compound; symmetry; case; experiment; theory; remark; result
AlYO₃; No. 156; -; AlYO3 (Pnma): bulk modulus 192 GPa; DFT (LDA); -; B0 115 GPa
ZrTiGeSi₃; No. 5; biaxially strained by -1% in the (001) plane; -; DFT-PBE; -; "lattice parameter along the a axis 4.977 Å; unit cell dimension b 8.512 Å; cell parameter along the c axis 5.085 Å; volumetric mass density 5.227 g/cc; average nearest-neighbour interatomic distance 2.627 Å; minimum first-shell coordination distance d_min of Ti 2.653 Å"
NbTiSe₃Te; No. 156; under biaxial strain of +1.5% in the (0001) plane, other dimensions fixed; -; DFT (LDA); -; density of states within about 0.2 eV of the Fermi energy 0.964 states/eV per atom
Li₃Pb; No. 225; same cell size and shape as Li₃Ge; -; revPBE+D3(BJ); -; "C44 55.58 GPa; ν_VRH 0.289; speed of sound (longitudinal, polycrystalline) 4.093 km/s; polycrystalline shear wave velocity 2.230 km/s; elastic-constant Debye temperature TD 313.2 K"
HfZr₂NbO₈; No. 115; +3% axial strain in the [100] direction; -; MACE-MPA-0 (machine-learned potential); -; volume 11.5 A^3/atom
Hf₂TiNb₄N₇; No. 44; -; -; PET-MAD-S 1.6 (machine-learned potential); without LO-TO splitting; highest optical phonon frequency at Γ 582 1/cm
WMoO₆; No. 74; shear strain of +1.8% between the [010] and [001] directions; -; DFT-r2SCAN; -; theoretical band-gap energy 0.48 eV
GeSi₇; No. 25; -; -; DFT-PBE; -; lowest ω_opt(Γ) (< 0 if imaginary) 108.3 1/cm
Mg₄S₃Te; No. 156; -; -; DFT-PBEsol; -; formation energy -1.23 eV per atom
CaSnCdO₃; No. 99; same cell size and shape as CaSnZnO₃; -; DFT-r2SCAN; -; theoretical band-gap energy 0.00 eV
LuNiP; P63/mmc; -; -; DFT-PBE; -; volume 16.0 A^3/atom
Bi₃SbTe₆; No. 6; biaxially strained by -1.5% in the (001) plane; -; PBEsol+D3(BJ); doubtful: it includes the strain energy of another functional's geometry; strain energy per atom -1.950 meV atom⁻¹
Sr₃O₂S; No. 164; -; -; MACE-MPA-0 (machine-learned potential); without LO-TO splitting; highest optical phonon frequency at Γ 372 1/cm
GaS (gallium monosulfide); No. 225; -; -; DFT (LDA); -; density of states within about 0.2 eV of the Fermi energy 0.401 states/eV per atom
IrNi₇Si₈; No. 8; biaxially strained by +2% in the (001) plane; -; PET-OMat-S (machine-learned potential); -; "strain energy per atom 8.015 meV atom⁻¹; mean in-plane stress σ∥ (positive = tensile) 4.952 GPa"
Pd₃In₂PCl; No. 160; -; -; SevenNet-l3i5 (machine-learned potential); -; B0 64 GPa